Calculated properties

According to ωB97M-V//ωB97X-D3(BJ), the gas-phase dissociative electron attachment e⁻ + BCl2(NEt2) → BCl(NEt2)⁻ + Cl (remark: not checked against measurements) has a minimum energy thermochemically required for the reaction at 0 K of 4.61 eV.

According to r2SCAN-D4//ωB97X-D3(BJ), the dissociative attachment process e + RhClBr → Cl + RhBr⁻ in the gas phase (remark: not checked against measurements) has a minimum energy thermochemically required for the reaction at 0 K of 1.74 eV.

According to CCSD(T)//ωB97X-D3(BJ), the reaction Ru(OH)2(g) + e⁻ → Ru(OH)(g) + OH⁻(g) (remark: not checked against measurements) has a minimum energy thermochemically required for the reaction at 0 K of 2.36 eV.

According to r2SCAN-D4//ωB97X-D3(BJ), the gas-phase dissociative electron attachment e⁻ + Si(O)MeF → SiMeF + O⁻ (remark: not checked against measurements) has a minimum energy thermochemically required for the reaction at 0 K of 4.90 eV.

According to r2SCAN-D4//ωB97X-D3(BJ), dissociative ionization of gaseous In(O)H into InO + H⁺ + 2 e⁻ by electron impact (remark: not checked against measurements) has a minimum energy thermochemically required for the reaction at 0 K of 16.13 eV.

At the ωB97M-V//ωB97X-D3(BJ) level, the gas-phase ion-pair dissociation e⁻ + CrO2(OH) → CrO(OH)⁺ + O⁻ + e⁻ (remark: not checked against measurements; unsure, as CCSD(T) disagrees; the double hybrid and the other functionals disagree) shows a minimum energy thermochemically required for the reaction at 0 K of 11.65 eV.

At the PBE0-D3(BJ)//ωB97X-D3(BJ) level, the gas-phase dissociative electron attachment e⁻ + TeHPh → TeH + Ph⁻ (remark: not checked against measurements) shows a minimum energy thermochemically required for the reaction at 0 K of 1.72 eV.

At the r2SCAN-D4//ωB97X-D3(BJ) level, the gas-phase ion-pair formation e⁻ + Rh(Me-amd)(CO)2 → Rh(CO)2⁺ + Me-amd⁻ + e⁻ (Me-amd: N,N'-dimethylacetamidinato) (remark: not checked against measurements; a ground state's spin is unsure) shows a minimum energy thermochemically required for the reaction at 0 K of 10.25 eV.

According to ωB97M-V//ωB97X-D3(BJ), the gas-phase dissociative ionization e⁻ + Ga(vinyl)2 → Ga(vinyl)⁺ + C2H3 + 2 e⁻ (remark: not checked against measurements) has a minimum energy thermochemically required for the reaction at 0 K of 9.59 eV.

At the PBE0-D3(BJ)//ωB97X-D3(BJ) level, the gas-phase dissociative ionization e⁻ + Si(OMe)3 → Si(OMe)2 + OCH3⁺ (rearranged) + 2 e⁻ (remark: not checked against measurements) shows a minimum energy thermochemically required for the reaction at 0 K of 10.13 eV.

At the r2SCAN-D4//ωB97X-D3(BJ) level, the gas-phase dissociative electron attachment e⁻ + W(NtBu)2(NMe2) → W(NtBu)(NMe2)⁻ + NtBu (remark: not checked against measurements; a ground state's spin is unsure) shows a minimum energy thermochemically required for the reaction at 0 K of 4.94 eV.

According to B2GP-PLYP-D3(BJ)//ωB97X-D3(BJ), the gas-phase ion-pair formation e⁻ + MoF5(SMe) → MoF4(SMe)⁺ + F⁻ + e⁻ (remark: not checked against measurements) has a minimum energy thermochemically required for the reaction at 0 K of 8.95 eV.